- monoclinic hafnium oxide in P21/c, Lu-S pair (Lu_Hf–S_O), charge +3, at a 3-fold site of O, C1 symmetry: r²SCAN average distance between the defect S atom and 2 neighboring O atoms 1.590 angstrom, total spin magnetic moment 0 μB